Calculated properties

Co4SiGe (space group Pmn21) by PET-OMat-S (machine-learned potential) → formation energy from the elements -0.3 eV/atom
InIrF₆ (space group R3̄) by RPA@r2SCAN → formation energy from the elements -2.0 eV/atom
Mn₂FePtPd₂ (space group P4mm) by MACE-MPA-0 (machine-learned potential) (remark: not the ground state) → formation energy from the elements -0.2 eV/atom
Sc₂Ti₂ReAl₃ (space group I4̄m2) by DFT (LDA) (remark: doubtful: it includes the strain energy of another functional's geometry) → formation energy from the elements -0.4 eV/atom
La2Ag3Pd (space group Pmm2) by vdW-DF-cx → formation energy from the elements -0.4 eV/atom
Hf₄CoGa₃ (space group Pmm2) by PET-OMat-S (machine-learned potential) → formation energy from the elements -0.5 eV/atom
NbMo2SiC4 (space group P3m1), P3m1 order with 30% unlike pairs by DFT-PBEsol → formation energy from the elements 0.3 eV/atom
YCo₂B₂ (space group Fddd) by hybrid DFT (HSE06) (remark: doubtful: it includes the strain energy of another functional's geometry) → formation energy from the elements -0.3 eV/atom
NbVRu₃Si₂ (space group R3m) by DFT (r2SCAN) → formation energy from the elements -0.6 eV/atom
TaW2Cu (space group Fm-3m) by hybrid DFT (HSE06) (remark: doubtful: it includes the strain energy of another functional's geometry) → formation energy from the elements 0.6 eV/atom
Nb₃Cr₂Mo₄ (space group P3̄m1) by optB86b-vdW (remark: doubtful: it includes the strain energy of another functional's geometry) → formation energy from the elements 0.0 eV/atom
Zr₃C₂ (space group P4/mbm) by DFT-PBEsol → formation energy from the elements -0.3 eV/atom
Mn₂MoN (space group P6̄m2) by SevenNet-0 (machine-learned potential) → formation energy from the elements -0.1 eV/atom
IrSn₈ (space group P6̄2m) by AM05 → formation energy from the elements -0.1 eV/atom
Zr₄InGa (space group C2/m) by DFT (r2SCAN) → formation energy from the elements -0.4 eV/atom
SbSe2 (space group Pa-3) by HSE06+D3(BJ) (remark: doubtful: it includes the strain energy of another functional's geometry) → formation energy from the elements 0.0 eV/atom
Ca4ZnS5 (space group R-3m) by DFT (r2SCAN) → formation energy from the elements -2.1 eV/atom
Co3Ge2S2 (space group R-3m) by DFT (LDA) (remark: doubtful: it includes the strain energy of another functional's geometry) → formation energy from the elements -0.5 eV/atom
WRh₇ (space group Fm3̄m) by hybrid DFT (HSE06) (remark: doubtful: it includes the strain energy of another functional's geometry) → formation energy from the elements -0.1 eV/atom
Hf3Zr3PtCu (space group R3) by optPBE-vdW → formation energy from the elements -0.3 eV/atom
In₃GaP₃Sb (space group Cm) by revTPSS (remark: doubtful: it includes the strain energy of another functional's geometry) → formation energy from the elements -0.1 eV/atom
PbSnSeTe (space group Amm2) by hybrid DFT (HSE06) (remark: doubtful: it includes the strain energy of another functional's geometry) → formation energy from the elements -0.4 eV/atom
MoAl5 (space group P6322) by r2SCAN-L (remark: doubtful: it includes the strain energy of another functional's geometry) → formation energy from the elements -0.3 eV/atom
TlAsP₂S₆ (space group P2₁) by hybrid DFT (HSE06) → formation energy from the elements -0.3 eV/atom
LiBiSi2O6 (space group R3) by RPA@r2SCAN → formation energy from the elements -2.3 eV/atom
CaMnAl6 (space group P4/mmm) by MACE-MPA-0 (machine-learned potential) (remark: doubtful: it relaxed to a cell whose proportions differ from the given one's by over 8%) → formation energy from the elements -0.1 eV/atom
BiTiO₃ (space group R3̄c) by DFT (r2SCAN) → formation energy from the elements -2.2 eV/atom
Pt2TaS6 (space group C2/m) by DFT (LDA) (remark: doubtful: it includes the strain energy of another functional's geometry) → formation energy from the elements -0.6 eV/atom
BaAuBi (space group P6₃/mmc) by SCAN → formation energy from the elements -1.0 eV/atom
MgVSbO₆ (space group Cm) by AM05 (remark: doubtful: it includes the strain energy of another functional's geometry) → formation energy from the elements -1.9 eV/atom
Cs₂GeCl₅Br (space group I4mm) by hybrid DFT (HSE06) → formation energy from the elements -1.5 eV/atom
Ti2ZrSe4Te2 (space group P-3m1) by r2SCAN+D3(BJ) → formation energy from the elements -1.2 eV/atom